cubic perovskite barium metasilicate was studied in MACE-MPA-0 (machine-learned potential), where its K_0 equals 180 GPa.
Mg1 Nb1 Rh2 (space group P4/mmm) was studied in GGA-PBEsol, where its lowest optical phonon frequency at Γ (imaginary shown as negative) equals 114.5 1/cm.
LaAg2In (space group Fm-3m) was studied in HSE, where its calculated energy band gap equals 0.0 eV.
As1 Ga5 P2 Sb2 (space group I-4m2) was studied in GGA-PBEsol (remark: without LO-TO splitting), where its top zone-centre optical mode equals 340 1/cm.
Within MACE-MPA-0 (machine-learned potential), Hg2 Se4 Si1 (space group I-4) is found to have a G_VRH of 15.00 GPa, an aggregate Young's modulus Y (VRH) of 38.56 GPa, a single-crystal elastic constant C11 of 47.61 GPa, a single-crystal elastic constant C12 of 28.49 GPa, a single-crystal elastic constant C13 of 21.27 GPa and a single-crystal elastic constant C33 of 37.04 GPa.
Li2SiSeS2 (space group Cc) was studied in r2SCAN+D3(BJ), where its enthalpy of mixing ΔH_mix from the Cc end members Li2SiSe3 and Li2SiS3 equals -9.760 meV atom⁻¹.
RbCdInBr6 (space group P312) was studied in r2SCAN+D3(BJ)-ATM (remark: without LO-TO splitting), where its top zone-centre optical mode equals 187 1/cm.
C4 Ta2 V1 W1 (space group Pmm2) was studied in GGA-PBEsol, where its calculated density equals 12.72 g/cm³, its average nearest-neighbor distance equals 2.174 Å, its lattice parameter along the a axis equals 2.950 Å, its b equals 5.609 Å, its c equals 5.084 Å and its avg. NN distance at the W site (6 neighbors) equals 2.181 Å.
Pt1 Si3 Ti4 (space group Cmmm) was studied in r2SCAN+SOC, where its near-Fermi-level density of states (DOS, window half-width ≈ 0.2 eV) equals 0.570 states/eV per atom.
Within HISS, BaTiAs2 (space group P63/mmc) is found to have a near-Fermi-level density of states (DOS, window half-width ≈ 0.2 eV) of 0.129 states/eV per atom.
Ca1 Ga3 Mg1 (space group I-4m2) was studied in LDA (remark: doubtful: it includes the strain energy of another functional's geometry), where its formation enthalpy equals -0.4 eV/atom.
Within HSE, Bi1 Br6 Cs1 Li2 (space group R-3) is found to have a calculated energy band gap of 4.2 eV.
Within GGA-PBEsol, La3 O7 Ta1 (space group Cmcm) (using the Y3TaO7 cell parameters) (remark: without LO-TO splitting) is found to have a top zone-centre optical mode of 934 1/cm.
Within GGA-PBEsol, CdB2O4 (space group Cccm) (+1.6% uniaxial strain along [100], other dimensions held) (remark: without LO-TO splitting) is found to have a top zone-centre optical mode of 1182 1/cm.
HfSn3O8 (space group Pm) was studied in GGA-PBEsol, where its calculated E_g^dir equals 2.381 eV.
Within r²SCAN, Ag2 Cs1 K1 O4 (space group C2) (-2% equibiaxial strain in (001)) is found to have a low-frequency dielectric constant of 7.